Simulation summary

Task: estimate the r²SCAN+U result for Cs2 F6 Mo1 Tl1 (100) (space group Fm-3m, cubic).
Answer: surface energy per unit area 0.28 J/m2

Q: What does r2SCAN give for Mg3 Ni1 O4 (space group R-3m, rhombohedral)?
A: The E<sub>f</sub> is -2.52 eV per atom.

Q: What does r2SCAN give for Be1 Hg3 Te4 (space group P-43m, cubic)?
A: The mass density is 7.32 g/cm^3, the E<sub>hull</sub> (compound itself excluded from the hull) is 31 meV atom⁻¹ and the cohesive energy is 2.02 eV per atom.

Q: What does r2SCAN give for GaIrO4 (space group I41md)?
A: The mass density is 8.75 g/cm^3, the cohesive energy is 4.91 eV per atom and the Fermi-level density of states is 0.125 per eV per atom.

Task: estimate the r2SCAN result for CsTbTe4 (space group P4/nbm).
Answer: bulk elastic modulus 29 GPa

Q: What does r2SCAN give for ordered AlAs<sub>0.5</sub>P<sub>0.5</sub> (space group R3m, rhombohedral)?
A: The a-axis lattice thermal conductivity at 300 K (r2SCAN, phonon BTE) is 69.30 W/m·K, the κ<sub>L</sub> along b at 300 K (r2SCAN, phonon BTE) is 69.30 W/m·K, the c-axis κ<sub>lat</sub> at 300 K from first-principles Boltzmann transport (r²SCAN) is 49.90 W/m·K, the Λ<sub>50</sub> at 300 K (phonon BTE, r2SCAN) is 274.3 nm, the Tr(κ<sub>L</sub>)/3 of the isotopically pure material at 300 K (BTE, r2SCAN functional) is 62.83 W/m·K and the four-phonon scattering rate of heat-carrying phonons normalized to their total rate at 300 K (Boltzmann equation, r2SCAN functional) is 8.1 %.

Task: estimate the a fit to the RPA's screening (on r²SCAN's bands) result for ordered PbZr<sub>0.2</sub>Ti<sub>0.8</sub>O<sub>3</sub> (space group Cmm2, orthorhombic).
Answer: inverse screening length 1.38 Å⁻¹

Task: estimate the HSE06 result for O'3-sodium nickelate.
Answer: highest zone-centre vibrational wavenumber from HSE06, excluding the LO shift 638 1/cm, maximum IR mode intensity calculated with HSE06 998 km/mol per formula unit, total IR intensity per unit volume (HSE06) 48.16 km/mol per Å³, HSE06-calculated ratio of the strongest infrared line's strength to the summed strength of all lines 53 % and strongest IR-active phonon frequency from the HSE06 hybrid functional 558 1/cm

Task: estimate the r²SCAN+rVV10 result for Cs3In2Sb2 (space group Immm).
Answer: width of the transparency window above the lowest plasmon 0.76 eV, width of the energy window where the principal components of Re ε differ in sign 0.25 eV, CIELAB chroma 4, lightness L* 62, color coordinate a* 0.00 and colour coordinate b* -4

Task: estimate the G0W0@HSE06 result for Mg2 Mn1 O6 W1 (space group R3, rhombohedral) (start: HSE06).
Answer: bandgap from single-shot GW on top of HSE06 3.98 eV, smallest same-spin direct gap from G0W0 on top of HSE06 4.03 eV, splitting between majority- and minority-spin conduction band edges in HSE06-based G0W0 0.00 eV and exchange splitting of the valence band maximum from G0W0 on top of HSE06 0.00 eV

Task: estimate the r2SCAN result for Ba7 Pt5 (space group C2/m, monoclinic).
Answer: average volume per atom 35.5 A^3/atom

Task: estimate the r²SCAN+rVV10 result for Ag2 Cu1 Sb1 Se4 (space group I-42m, tetragonal).
Answer: average volume per atom 25.3 A^3/atom

Task: estimate the HSE06 with spin-orbit coupling where it matters, over all directions result for irarsite (IrAsS) (space group P2<sub>1</sub>3, cubic) (carriers: electrons).
Answer: electron band mass 0.65 m_0

Q: What does HSE06 give for calcium-ferrite-type CaGa<sub>2</sub>O<sub>4</sub>?
A: The theoretical electronic band gap is 5.08 eV.

Task: estimate the HSE06 result for Al1 N1 O1 Zn1 (space group Pmc2<sub>1</sub>, orthorhombic).
Answer: total magnetic moment per atom 0.00 μ_B/atom

Task: estimate the r²SCAN+rVV10 result for the (100) surface of BaRhPb (space group C2/m).
Answer: surface energy per unit area 0.60 J/m2